Within DFT (r2SCAN), Ge3C [C2/m] is found to have a near-Fermi-level density of states (DOS, window half-width ≈ 0.2 eV) of 0.048 states/eV per atom.
VCu [Pm-3m] was studied in HISS, where its near-Fermi-level density of states (DOS, window half-width ≈ 0.2 eV) equals 0.265 states/eV per atom and its mean magnitude of the group velocity on the Fermi surface equals 3.034 10⁵ m/s.
TiTa3Nb2C3 [P3m1] was studied in AM05, where its near-Fermi-level density of states (DOS, window half-width ≈ 0.2 eV) equals 0.539 states/eV per atom.
Within LDA (VWN), φ-AgIn2 [I4/mcm] (-1% isotropic strain within the (001) plane) is found to have a near-Fermi-level density of states (DOS, window half-width ≈ 0.2 eV) of 0.391 states/eV per atom.
Within r²SCAN+SOC, Ta2GaC MAX phase (+1.2% strain applied along the [1-100] axis) is found to have a near-Fermi-level density of states (DOS, window half-width ≈ 0.2 eV) of 0.392 states/eV per atom, a strain energy of 1.657 meV atom⁻¹ and a uniaxial stress (tension positive) of 3.041 GPa.
Within SG4, PdZn3 [Cmcm] is found to have a near-Fermi-level density of states (DOS, window half-width ≈ 0.2 eV) of 0.319 states/eV per atom.
TaAg2Cu3 [P4mm] (under 8 GPa pressure) was studied in TM (remark: doubtful: the cell isn't fully relaxed), where its near-Fermi-level density of states (DOS, window half-width ≈ 0.2 eV) equals 0.504 states/eV per atom.
MnP-type PdSi [Pnma] (-3.6% strain applied along the [001] axis) was studied in DFT (PBEsol), where its near-Fermi-level density of states (DOS, window half-width ≈ 0.2 eV) equals 0.248 states/eV per atom, its strain energy equals 6.677 meV atom⁻¹ and its uniaxial stress (tension positive) equals -4.132 GPa.
Within OFR2, TaNb3AsBi3 [Pmm2] is found to have a near-Fermi-level density of states (DOS, window half-width ≈ 0.2 eV) of 0.273 states/eV per atom.
Within MS2, Ti2CuAl5 [Cmmm] is found to have a near-Fermi-level density of states (DOS, window half-width ≈ 0.2 eV) of 0.329 states/eV per atom.
Within r²SCAN+SOC, L12 TaRh3 [Pm-3m] (uniaxial strain ∥ [110]: -3.6%, transverse dimensions constant) is found to have a near-Fermi-level density of states (DOS, window half-width ≈ 0.2 eV) of 0.466 states/eV per atom, a mean magnitude of the group velocity on the Fermi surface of 5.779 10⁵ m/s, a strain energy of 35.03 meV atom⁻¹ and a uniaxial stress (tension positive) of -22.87 GPa.
NbRuIrCo [Pmmm] (-0.8% isotropic strain within the (001) plane) was studied in rMS-RPBEl, where its near-Fermi-level density of states (DOS, window half-width ≈ 0.2 eV) equals 0.769 states/eV per atom, its mean magnitude of the group velocity on the Fermi surface equals 4.198 10⁵ m/s, its strain energy equals 2.934 meV atom⁻¹ and its ⟨σ_∥⟩ (tension positive) equals -4.071 GPa.